DFT results

| crystal | space group | system | functional | isomer shift against a source of ¹⁸⁹Ir (Os) [mm/s] | quadrupole coupling (Os) [mm/s] |
|---|---|---|---|---|---|
| OsAl | Pm-3m | 189Os Mössbauer spectrum | DFT (r2SCAN) | 0.30 | 0.00 |